Calculated properties

formula & space group & theory & electric field gradient Vzz at S [×10²¹ V/m²] & EFG asymmetry parameter η at the S site & magnitude of e²qQ/h at the S site [MHz] & highest-frequency S NQR line [MHz] & electric field gradient Vzz at Cl [×10²¹ V/m²] & EFG asymmetry parameter η at the Cl site \\
\hline
C₁₂H₁₅ClN₂O₂S & P1̄ & r²SCAN+rVV10 & -23.3 & 0.79 & 39.1 & 21.5 & 33.7 & 0.12 \\